{"compound": "Ti6Sn2H", "space_group": "I4/mmm", "method": "r2SCAN", "density [g cm⁻³]": 6.02, "energy relative to competing phases [meV atom⁻¹]": 10, "atomization energy per atom [eV atom⁻¹]": 4.49, "total density of states (TDOS) at EF [per eV per atom]": 0.69}
{"compound": "Be2Ti3O8", "space_group": "Cmce", "method": "r2SCAN", "density [g cm⁻³]": 3.92, "energy relative to competing phases [meV atom⁻¹]": 133, "atomization energy per atom [eV atom⁻¹]": 6.50}